Calculated properties

1. K₄AgCl₅ (space group R-3m, No. 166): WC theoretical band-gap energy 2.8 eV
2. AuIn3As2Te2 (space group P-4m2), at 6 GPa: HSE06 theoretical minimum direct band gap 0.237 eV
3. Nb₃TiRh₂ (space group P4mm, No. 99): r2SCAN density of states N(E) averaged over approximately EF ± 0.2 eV 0.904 states/eV per atom
4. CaMnS₂O₈ (space group C2/m, No. 12), keeping the CaCoS₂O₈ lattice: AM05+U+SOC theoretical band-gap energy 4.9 eV